Within r2SCAN meta-GGA, the (110) surface of Heusler ZrNi2Ga (Fm-3m) (6.4 Å film) is found to have a workfunction of 3.9 eV.

Al substituting for Si in Ni7Si (Fm-3m) (1 in 4) was studied in PBEsol+DMFT, where its maximum long-time d-shell magnetic moment in the paramagnetic phase equals 0.257 μ_B and its largest instantaneous d-shell magnetic moment equals 1.048 μ_B.

ordered Ba2Sn0.5Ge0.5P2 (P21) was studied in r²SCAN0 (remark: doubtful: it includes the strain energy of another functional's geometry), where its mixing enthalpy with respect to P21/c Ba2GeP2 and P21/c Ba2SnP2 equals 6.922 meV/atom.

Neutral Al on the Pd site (8-fold site) in Mg3Pd4Al2 (P-3m1) (36-atom supercell) was studied in HSE06 hybrid DFT, where its average DOS within approximately ±0.4 eV of the Fermi level equals 0.261 states/eV per atom.

CaAl4 (Fmmm) was studied in r2SCAN meta-GGA, where its volume equals 21 Å3/atom.

SrNi2TeO6 (R3) was studied in r2SCAN meta-GGA, where its lattice constant a equals 5.324 Å and its unit-cell parameter c equals 14.52 Å.

Within HSE06 hybrid DFT, Ta2TiCr3P3 (Amm2) is found to have a volume of 13 Å3/atom.

Within r2SCAN meta-GGA, substitutional N on the S site (site 1 of 2) in Y4SiSeS2 (P2/m) (25% N-doped) is found to have a lattice constant a of 6.824 Å, a lattice constant b of 3.952 Å, a unit-cell parameter c of 6.935 Å, an average of the 6 shortest interatomic distances from the doping site of 2.586 Å and an atomic volume change ΔΩ/Ω0 of -3.882 %.